Calculated properties

Task: estimate the HSE06 result for a C dangling bond (backed by three C, a C on a Si site of the top layer) with added S near the interface of SiO2 on the polar faces of 4H-SiC (model 4) (1.1 Å deep in 4H-SiC, interface 1, Si-face (0001) 4H-SiC/SiO2) (remark: one site in one model; shallow levels aren't counted; a lower structure may be missing; a nearby site is lower; a lower state of another sort isn't counted; its depth differs with its charge).
Answer: thermodynamically stable charge state with E_F at the 4H-SiC valence band maximum 1 e and stable charge state at the CBM of 4H-SiC -1 e